Computed values

F_O in amorphous In-Ga oxide (In:Ga = 1:1), where the host O had one 1.83 Å bond to Ga and two bonds to In of 2.09 and 2.10 Å | DFT-HSE06 (remark: a learned potential made the glass; not checked against measurements; one site in one model; includes a lasting rearrangement of the glass) | energy of reaction of ½F₂ with the oxygen vacancy of charge +2 to give a filled site of charge +1 (Fermi level at the bottom of the conduction band, negative if energetically favourable): -4.25 eV